First-principles data

When I4/mmm TiH2(101) on Pnma PtSi(101) is calculated with r2SCAN+rVV10, the work of separation is 2.24 J/m², the shortest distance across is 1.84 Å and the contact potential is -0.860 eV.

We ran r2SCAN+rVV10 on Pm-3m ZrRu(100) on Pnma BiCuS2(001) (remark: this method failed a lab check: work of separation) and found that its work of separation is 3.36 J/m².

We ran r2SCAN+rVV10 on a film of P-4m2 Ga2AsP(100) [zincblende (110)] on P4mm BaTiO3(110) and found that its work of separation is 1.29 J/m², its shortest distance across is 1.95 Å and its interface dipole is 1.86 eV.

We ran r2SCAN+rVV10 on a film of Fm-3m Ca(110) on Fd-3m Ge(110), coincidence cell 3 (remark: this method failed a lab check: work of separation) and found that its work of separation is 2.61 J/m².

When P4/nmm CaHI(001) on P4mm BaTiO3(100) is calculated with r2SCAN+rVV10, the work of separation is 0.418 J/m², the shortest distance across is 3.14 Å and the interface dipole is -0.896 eV.

We ran r2SCAN+rVV10 on P-43m Cu3VS4(110) on Fm-3m K2S(110) and found that its work of separation is 1.36 J/m², its shortest distance across is 2.17 Å and its interface dipole is 1.11 eV.

We ran r2SCAN+rVV10 on Cmcm NiB(010) on Fm-3m BaS(100) (remark: this method failed a lab check: work of separation) and found that its work of separation is 0.668 J/m².

We ran r2SCAN+rVV10 on a film of P6_3/mmc PtSn(10-11) on P4/nbm BaAl2Te4(100) (remark: this method failed a lab check: work of separation) and found that its work of separation is 0.926 J/m².

We ran r2SCAN+rVV10 on a film of Fm-3m Ag(100) on Pa-3 RuTe2(100) (remark: this method failed a lab check: work of separation) and found that its work of separation is 1.21 J/m².

When a film of I-4 ZnGa2Te4(100) on P6_3cm YInO3(10-10) is calculated with r2SCAN+rVV10, the work of separation is 0.389 J/m², the shortest distance across is 2.78 Å and the interface dipole is 0.308 eV.

We ran r2SCAN+rVV10 on a film of P-3m1 PtSe2(0001) on P-3m1 TiTe2(0001) and found that its work of separation is 0.388 J/m², its shortest distance across is 3.59 Å and its contact potential is -0.0552 eV.

We ran r2SCAN+rVV10 on the TaN-terminated Ta2N(11−21)–CoAl(110) interface and found that its work of separation is 3.99 J/m², its work of adhesion (at most twice the metal's surface energy) is 3.99 J/m², its contact angle is 60.6 degrees and its spacing is 2.15 Å.

When a film of Pnma Ir3Si4(100) on Fm-3m Cu(100) is calculated with r2SCAN+rVV10, the work of separation is 3.03 J/m², the shortest distance across is 2.18 Å and the contact potential is 0.293 eV.

We ran r2SCAN+rVV10 on a film of Imm2 SrSi6N8(010) on R-3c Al2O3(01-12), coincidence cell 2 and found that its work of separation is 2.09 J/m², its shortest distance across is 1.66 Å and its interface dipole is 1.53 eV.

When a film of I4_1/amd Sn(100) on P6_3/mmc Ti(10-10), coincidence cell 2 is calculated with r2SCAN+rVV10, the work of separation is 3.09 J/m², the shortest distance across is 2.70 Å and the contact potential is 0.0331 eV.

We ran r2SCAN+rVV10 on a film of Cmcm CsCuO(100) on P-1 HfZrO4(001) [baddeleyite (001)] and found that its work of separation is 1.17 J/m², its shortest distance across is 2.11 Å and its interface dipole is -2.42 eV.